First-principles data

ErCoAgB2 (I-4m2) was studied in MACE-MPA-0 (machine-learned potential) (remark: without LO-TO splitting), where its highest phonon wavenumber at q = 0 (without LO–TO splitting) equals 520 1/cm. Within PBEsol, α-Mg3Sb2 (-2.25% equibiaxial strain in (0001), other strain components zero) (remark: without LO-TO splitting) is found to have a highest phonon wavenumber at q = 0 (without LO–TO splitting) of 259 1/cm. HfSnSSe3 (P3m1) was studied in PET-OMat-S+D3(BJ) (machine-learned potential) (remark: without LO-TO splitting), where its highest phonon wavenumber at q = 0 (without LO–TO splitting) equals 320 1/cm. Within PBE+D3(BJ), hexagonal WMoSe4 (P-6m2) (under biaxial strain of +1.5% in the (0001) plane) (remark: without LO-TO splitting) is found to have a highest phonon wavenumber at q = 0 (without LO–TO splitting) of 344 1/cm. Within PET-OMat-S (machine-learned potential), orthorhombic TiV2NbO8 (Cmm2) (remark: without LO-TO splitting) is found to have a highest phonon wavenumber at q = 0 (without LO–TO splitting) of 847 1/cm. Sr2TiMoTe6 (P-3m1) was studied in MACE-MPA-0 (machine-learned potential) (remark: doubtful: it relaxed to a cell whose proportions differ from the given one's by over 8%; without LO-TO splitting), where its highest phonon wavenumber at q = 0 (without LO–TO splitting) equals 163 1/cm. Within PBE, trigonal CuBiO2 (P3m1) (remark: without LO-TO splitting) is found to have a highest phonon wavenumber at q = 0 (without LO–TO splitting) of 395 1/cm. hexagonal MgAuP (P-62m) was studied in PBE (remark: without LO-TO splitting), where its highest phonon wavenumber at q = 0 (without LO–TO splitting) equals 303 1/cm.